SnO2(110) (rutile, initially clean) following 1:2 O-to-Br exchange of 2.3 O/nm², reaction O(surface) + 2 HBr(g) → 2 Br(surface) + H2O(g), 1.29 nm^2 surface supercell / r2SCAN+rVV10 (remark: not checked against measurements; sensitive to the slab's thickness) / ΔEr averaged over coverage from 0 to this value -2.49 eV / interval-averaged reaction energy (coverage from 1.6/nm² to the current coverage) -2.34 eV
initially bare β-Si3N4(10-10), after adsorbing 1.5 H per nm², reaction 1/2 H2(g) → H(surface), 1.32 nm² cell / HSE06//r2SCAN+rVV10 (remark: not checked against measurements) / ΔEr averaged over coverage from 0 to this value -1.65 eV
GaAs(110) + 3.0 Br/nm² (adsorbed on the bare surface), reaction 1/2 Br2(g) → Br(surface), 1.35 nm^2 surface supercell / RPBE//r2SCAN+rVV10 (remark: r2SCAN+rVV10 missed its lab check on metals; a rebuilt layer, which a real surface needn't reach) / ΔEr averaged over coverage from 0 to this value -1.23 eV / interval-averaged reaction energy (coverage from 1.5/nm² to the current coverage) -1.46 eV
Si(111):F with one F on every top-layer Si atom, plus 3.5 adsorbed F per nm², reaction F(g) → F(surface), 1.15 nm^2 surface supercell / r2SCAN+rVV10 (remark: this method missed its lab check on metals; a rebuilt layer, which a real surface needn't reach) / ΔEr averaged over coverage from 0 to this value -4.69 eV
4H polytype SiC(11-20), adsorbed Cl coverage 14.9 nm⁻² on the initially clean surface, reaction 1/2 Cl2(g) → Cl(surface), 1.07 nm^2 surface supercell / RPBE//r2SCAN+rVV10 (remark: r2SCAN+rVV10 missed its lab check on metals; a rebuilt layer, which a real surface needn't reach) / ΔEr averaged over coverage from 0 to this value -1.43 eV / interval-averaged reaction energy (coverage from 11.2/nm² to the current coverage) -0.98 eV
pristine CoSi2(111) slab with Si-Co-Si trilayer termination after N adsorption at 8.2 per nm², reaction N(g) → N(surface), 1.10 nm^2 surface supercell / RPBE//r2SCAN+rVV10 (remark: not checked against measurements; a rebuilt layer, which a real surface needn't reach) / ΔEr averaged over coverage from 0 to this value -5.55 eV
I/Rh(100) with 10.5 I atoms nm⁻² adsorbed on the originally clean surface, reaction HI(g) → I(surface) + 1/2 H2(g), 1.15 nm^2 surface supercell / rev-vdW-DF2//r2SCAN+rVV10 (remark: r2SCAN+rVV10 missed its lab check; a rebuilt layer, which a real surface needn't reach; r2SCAN+rVV10's magnetism here may be an artefact) / ΔEr averaged over coverage from 0 to this value -1.56 eV
ZrN(100) + 7.2 H/nm² (adsorbed on the bare surface), reaction 1/2 H2(g) → H(surface), 0.84 nm^2 surface supercell / RPBE//r2SCAN+rVV10 (remark: not checked against measurements; a rebuilt layer, which a real surface needn't reach) / ΔEr averaged over coverage from 0 to this value 0.14 eV / interval-averaged reaction energy (coverage from 4.8/nm² to the current coverage) 0.17 eV
S/Au(100) with 5.9 S atoms nm⁻² adsorbed on the originally clean surface, reaction S(g) → S(surface), 1.34 nm^2 surface supercell / RPBE//r2SCAN+rVV10 (remark: r2SCAN+rVV10 missed its lab check; a rebuilt layer, which a real surface needn't reach) / ΔEr averaged over coverage from 0 to this value -3.14 eV
Ge(100)-(2×1) passivated with one H per dimer atom, in which 0.8 H/nm² have been swapped for Br, reaction H(surface) + 1/2 Br2(g) → Br(surface) + 1/2 H2(g), 1.28 nm^2 surface supercell / rev-vdW-DF2//r2SCAN+rVV10 (remark: r2SCAN+rVV10 missed its lab check on metals) / ΔEr averaged over coverage from 0 to this value -1.37 eV
initially bare α-Al2O3(1-102) with 4.1 × 10¹⁴ O atoms/cm² each replaced by 2 Cl, reaction O(surface) + 2 HCl(g) → 2 Cl(surface) + H2O(g), 1.22 nm^2 surface supercell / RPBE//r2SCAN+rVV10 (remark: not checked against measurements; a rebuilt layer, which a real surface needn't reach) / ΔEr averaged over coverage from 0 to this value -0.80 eV / interval-averaged reaction energy (coverage from 1.6/nm² to the current coverage) -0.61 eV
TiN(100) + 11.2 I/nm² (adsorbed on the bare surface), reaction 1/2 I2(g) → I(surface), 0.71 nm^2 surface supercell / r2SCAN+rVV10 (remark: not checked against measurements; a rebuilt layer, which a real surface needn't reach) / ΔEr averaged over coverage from 0 to this value -1.03 eV / interval-averaged reaction energy (coverage from 8.4/nm² to the current coverage) -0.06 eV
previously bare (111) facet of bixbyite-phase Y2O3 on which O atoms at an areal density of 1.5 nm⁻² have each been replaced with 2 Br, reaction O(surface) + 2 HBr(g) → 2 Br(surface) + H2O(g), 1.94 nm^2 surface supercell / (RPA+rSE)@PBEsol//r2SCAN+rVV10 (remark: not checked against measurements; rSE may overbind here) / ΔEr averaged over coverage from 0 to this value -3.61 eV
initially bare diamond(100), with symmetric dimers (2×1), after adsorbing 11.9 Cl per nm², reaction 1/2 Cl2(g) → Cl(surface), 1.01 nm² cell / rev-vdW-DF2//r2SCAN+rVV10 (remark: r2SCAN+rVV10 missed its lab check on metals; r2SCAN+rVV10's magnetism here may be an artefact) / ΔEr averaged over coverage from 0 to this value -1.28 eV / interval-averaged reaction energy (coverage from 7.9/nm² to the current coverage) 0.21 eV
initially bare α-quartz SiO2(0001), closed by siloxane bridges, after replacing 4.9 O per nm² by S, reaction O(surface) + H2S(g) → S(surface) + H2O(g), 1.44 nm^2 surface supercell / HSE06//r2SCAN+rVV10 (remark: not checked against measurements) / ΔEr averaged over coverage from 0 to this value 1.25 eV / interval-averaged reaction energy (coverage from 3.5/nm² to the current coverage) 1.19 eV
initially bare InP(110), after adsorbing 10.9 I per nm², reaction HI(g) → I(surface) + 1/2 H2(g), 1.47 nm² cell / RPBE//r2SCAN+rVV10 (remark: r2SCAN+rVV10 missed its lab check on metals; a rebuilt layer, which a real surface needn't reach) / ΔEr averaged over coverage from 0 to this value -0.44 eV
F/Ru(0001) with 5.3 F atoms nm⁻² adsorbed on the originally clean surface, reaction HF(g) → F(surface) + 1/2 H2(g), 0.76 nm^2 surface supercell / RPBE//r2SCAN+rVV10 (remark: r2SCAN+rVV10 missed its lab check) / ΔEr averaged over coverage from 0 to this value -0.03 eV
Cl/Pd(100) with 13.2 Cl atoms nm⁻² adsorbed on the originally clean surface, reaction 1/2 Cl2(g) → Cl(surface), 1.21 nm^2 surface supercell / rev-vdW-DF2//r2SCAN+rVV10 (remark: r2SCAN+rVV10 missed its lab check; a rebuilt layer, which a real surface needn't reach; its electronic state is in doubt; r2SCAN+rVV10's magnetism here may be an artefact) / ΔEr averaged over coverage from 0 to this value -1.25 eV / interval-averaged reaction energy (coverage from 9.9/nm² to the current coverage) -0.81 eV
Br/Nb(110) with 13.0 Br atoms nm⁻² adsorbed on the originally clean surface, reaction HBr(g) → Br(surface) + 1/2 H2(g), 0.92 nm^2 surface supercell / rev-vdW-DF2//r2SCAN+rVV10 (remark: r2SCAN+rVV10 missed its lab check; a rebuilt layer, which a real surface needn't reach) / ΔEr averaged over coverage from 0 to this value -1.72 eV
GaN(0001) with 75% of the surface Ga atoms terminated by NH2 and 25% by NH3, after adsorption of 5.7 HF/nm², reaction HF(g) → HF(surface, split or whole), 1.05 nm^2 surface supercell / HSE06//r2SCAN+rVV10 (remark: not checked against measurements; the polar slab has an unscreened field) / ΔEr averaged over coverage from 0 to this value -1.29 eV / interval-averaged reaction energy (coverage from 3.8/nm² to the current coverage) -1.19 eV
initially clean m-WO3(001) after O → 2 Cl exchange at 3.7 O sites per nm², reaction O(surface) + Cl2(g) → 2 Cl(surface) + 1/2 O2(g), 1.08 nm^2 surface supercell / RPBE//r2SCAN+rVV10 (remark: not checked against measurements) / ΔEr averaged over coverage from 0 to this value 0.87 eV
initially bare Mo(211), after adsorbing 12.4 Br per nm², reaction HBr(g) → Br(surface) + 1/2 H2(g), 0.97 nm² cell / r2SCAN+rVV10 (remark: this method missed its lab check; a rebuilt layer, which a real surface needn't reach; r2SCAN+rVV10's magnetism here may be an artefact) / ΔEr averaged over coverage from 0 to this value -1.60 eV
W(110) with 10.6 × 10¹⁴ Cl atoms/cm² adsorbed onto its 0.5 ML (2×1) phase of threefold-hollow O, reaction 1/2 Cl2(g) → Cl(surface), 1.13 nm^2 surface supercell / RPBE//r2SCAN+rVV10 (remark: r2SCAN+rVV10 missed its lab check; a rebuilt layer, which a real surface needn't reach) / ΔEr averaged over coverage from 0 to this value -1.09 eV / interval-averaged reaction energy (coverage from 7.1/nm² to the current coverage) -0.68 eV
tetragonal SrTiO3(001) with a TiO2 top layer, originally bare, after O-to-F substitution of 0.8 O per nm² at 2 F per replaced O, reaction O(surface) + F2(g) → 2 F(surface) + 1/2 O2(g), 1.21 nm^2 surface supercell / HSE06//r2SCAN+rVV10 (remark: not checked against measurements) / ΔEr averaged over coverage from 0 to this value -5.66 eV
Si0.5Ge0.5(100)(2×1) with one H on each dimer atom and 3.3 HF per nm² adsorbed onto it, reaction HF(g) → HF(surface, split or whole), 1.23 nm^2 surface supercell / HSE06//r2SCAN+rVV10 (remark: r2SCAN+rVV10 missed its lab check on metals; a rebuilt layer, which a real surface needn't reach; one random arrangement of the alloy) / interval-averaged reaction energy (coverage from 2.4/nm² to the current coverage) -0.75 eV